DFT results

r²SCAN run on TlBiF4 (P2_1/m, monoclinic) finished: magnetic moment per atom = 0.00 μB/atom
r²SCAN run on La3Pb (Pm-3m, cubic) finished: magnetic moment per atom = 0.28 μB/atom
r²SCAN run on Ta2Co3Si (P6_3/mmc, hexagonal) finished: magnetic moment per atom = 0.07 μB/atom
r2SCAN+U run on VF3 (Pnma, orthorhombic) finished: magnetic moment per atom = 0.50 μB/atom
r2SCAN+rVV10 run on K2BiAs (P2_12_12_1, orthorhombic) finished: magnetic moment per atom = 0.00 μB/atom
r²SCAN run on Rb2LiScF6 (Fm-3m, cubic) finished: magnetic moment per atom = 0.00 μB/atom
r2SCAN+rVV10 run on Ta3C2Te2 (P-3m1, trigonal) finished: magnetic moment per atom = 0.00 μB/atom
r²SCAN run on Mn3O(CN2)2 (R3m, rhombohedral) finished: magnetic moment per atom = 0.00 μB/atom
r2SCAN+rVV10 run on RbK3Pt2Te4 (Pmmn, orthorhombic) finished: magnetic moment per atom = 0.00 μB/atom
r2SCAN+U run on Li3Co2(PO4)(P2O7) (C2, monoclinic) finished: magnetic moment per atom = 0.00 μB/atom
r2SCAN+rVV10 run on Cs2Cd3SnAs4 (Cm, monoclinic) finished: magnetic moment per atom = 0.00 μB/atom
r²SCAN run on alpha-CdSO4 (Pmn2_1, orthorhombic) finished: magnetic moment per atom = 0.00 μB/atom
GGA-PBE run on CrO2Cl2 (Fdd2, orthorhombic) finished: magnetic moment per atom = 0.00 μB/atom
GGA-PBE run on Y2PdPt5 (P4/mmm) finished: magnetic moment per atom = 0.00 μB/atom
r²SCAN run on CeAu6Sb (Fm-3m) finished: magnetic moment per atom = 0.00 μB/atom
r²SCAN run on KICl (I4/mmm, tetragonal) finished: magnetic moment per atom = 0.00 μB/atom
r2SCAN+rVV10 run on Na2Ti2TeO8 (P4_32_12, tetragonal) finished: magnetic moment per atom = 0.00 μB/atom
r2SCAN+rVV10 run on TlCuMn2Te4 (Imm2, orthorhombic) finished: magnetic moment per atom = 1.03 μB/atom
r2SCAN+rVV10 run on LiInSi2Se6 (Cc, monoclinic) finished: magnetic moment per atom = 0.00 μB/atom
r²SCAN run on CaCu3Al4O12 (Im-3, cubic) finished: magnetic moment per atom = 0.05 μB/atom
GGA-PBE run on Ba2CuGaS4 (Fddd, orthorhombic) finished: magnetic moment per atom = 0.00 μB/atom
r2SCAN+rVV10 run on CaBi3O4Br3 (I4mm) finished: magnetic moment per atom = 0.00 μB/atom
r²SCAN run on LiCuBe5 (P-6m2, hexagonal) finished: magnetic moment per atom = 0.00 μB/atom
r²SCAN run on CuPdSe2 (Pmna, orthorhombic) finished: magnetic moment per atom = 0.00 μB/atom
r2SCAN+U run on Ni2FeOF5 (Pmn2_1, orthorhombic) (remark: the magnetic order is undecided) finished: magnetic moment per atom = 0.00 μB/atom
GGA-PBE run on Mn2Ga (P6/mmm, hexagonal) finished: magnetic moment per atom = 0.00 μB/atom; vs measured: Mn2Ga (D022, I4/mmm): saturation moment per atom 0.47 μB
r²SCAN run on BeCN2 (Cmc2_1, orthorhombic) finished: magnetic moment per atom = 0.00 μB/atom
r2SCAN+U run on Na3Ni3PtO8 (C2/m, monoclinic) (remark: the magnetic order is undecided) finished: magnetic moment per atom = 0.07 μB/atom
PBE0 run on KMg(CO3)(HCO3)·H2O (P21) finished: magnetic moment per atom = 0.00 μB/atom
r2SCAN+rVV10 run on NbSeBr (P2_1/m, monoclinic) finished: magnetic moment per atom = 0.00 μB/atom
r2SCAN+rVV10 run on Na2Al2O(BO3)2 (P-3, trigonal) finished: magnetic moment per atom = 0.00 μB/atom
r²SCAN run on Lu3O3(BO3) (Pnma, orthorhombic) finished: magnetic moment per atom = 0.00 μB/atom